Calculated properties

Al2BIr6 (space group Fm-3m, cubic), (1 1 1) slab, film thickness 4.5 Å by HSE (remark: doubtful: it includes the strain energy of another functional's geometry) → surface energy per unit area 2.60 J m⁻²
Co3Fe2Pd3 (space group P-1, triclinic) by HISS → calculated band gap 0.00 eV
CrF8Mn2Sr (space group Cmmm, orthorhombic) by GGA-PBEsol (remark: not the ground state) → Debye temperature Θ_D from the average sound velocity 313.9 K
Al2CO (space group I-42d, tetragonal) by HSEsol → conduction-band effective mass 0.36 mₑ
Co2Ni3Si10 (space group I4/mmm, tetragonal), antimony dopant on a silicon site (site 3 of 3), with 5% antimony by PBEsol+DMFT → largest screened d-shell local moment in the paramagnetic phase 0.030 μ_B, largest unscreened (instantaneous) d-shell local moment 1.283 μ_B
SSb3Zr5 (space group P-31m, trigonal), neutral sulfur vacancy, 54-atom simulation cell by vdW-DF-C09 → density of states N(E) averaged over approximately E_F ± 0.4 eV 0.559 states/eV per atom
AsC2CdTa4 (space group Amm2, orthorhombic) by GGA-PBEsol (remark: doubtful: it relaxed to a cell whose proportions differ from the given one's by over 8%) → mean atomic volume 14.7 Å^3/atom
ZrCuGe (space group Pnma), Ti substituting for Zr, 1 in 8 by MACE-MPA-0 (machine-learned potential) → ΔE_sub 0.57 eV
Ag2Al7 (space group P-31m, trigonal), (11-20) slab, film thickness 7.6 Å by r²SCAN → WF 4.22 eV
HfS9SeSn4, neutral sulfur vacancy (site 9 of 9) in a sheet, 30-atom simulation cell by MVS → conduction band minimum below the vacuum level 5.08 eV
PdTi4Zn (space group P4/mmm, tetragonal) by r²SCAN → mean atomic volume 16.0 Å^3/atom
RhV7 (space group Im-3m, cubic), neutral vanadium antisite on the rhodium site, Rh-rich limit, 32-atom supercell by HSE (remark: doubtful: it includes the strain energy of another functional's geometry) → defect formation energy 1.85 eV